Calculated properties

Q: What does DFT-PBEsol give for a neutral missing Cs atom (V_{Cs}) in CsSnFBr₂ (P1̄) (calculated in a cell of 30 atoms) (remark: doubtful: it relaxed to a cell whose proportions differ from the given one's by over 8%)?
A: The total spin moment m_s of the cell is 1 μB and the largest local magnetic moment (spin contribution) is 0.132 μB.

Q: What does r²SCAN+D3(BJ)-ATM give for a neutral missing F atom (V_{F}) in Fr₂AgGaF₆ (Fm3̄m) (calculated in a cell of 30 atoms) (remark: doubtful: the moment doesn't fit the electron count, so bands are partly filled on this k-mesh)?
A: The total spin moment m_s of the cell is 0.778 μB and the largest local magnetic moment (spin contribution) is 0.198 μB.

Task: estimate the HSE12s result for Hf-site Co (Co_{Hf}) in Hf₂S (dihafnium sulfide) (P6₃/mmc) (1 out of 16).
Answer: total spin moment m_s of the cell 2.139 μB and largest local magnetic moment (spin contribution) 2.538 μB

Task: estimate the DFT-PBEsol result for a neutral F interstitial in Cs2OsO2F4 (C2/m) (36-atom cell).
Answer: total spin moment m_s of the cell 1 μB

Task: estimate the r²SCAN+D3(BJ) result for Se-site I (I_{Se}) (site 1 of 3) in Si₂SSe₃ (Cm) (1 out of 24).
Answer: total spin moment m_s of the cell 1 μB and largest local magnetic moment (spin contribution) 0.141 μB

Task: estimate the DFT-r2SCAN result for a neutral Rb vacancy in Cs3Rb2AuBi2 (R-3m) (32-atom cell).
Answer: total spin moment m_s of the cell 0.959 μB and largest local magnetic moment (spin contribution) 0.051 μB

Task: estimate the DFT-r2SCAN result for a neutral O vacancy (site 7 of 8) in MgFe2P2O8 (P1) (26-atom cell).
Answer: total spin moment m_s of the cell 16 μB and largest local magnetic moment (spin contribution) 3.685 μB

Task: estimate the DFT (LDA) result for Ga-site Te (Te_{Ga}) in wurtzite gallium monoarsenide (1 out of 18) (remark: doubtful).
Answer: total spin moment m_s of the cell 0.246 μB and largest local magnetic moment (spin contribution) 0.045 μB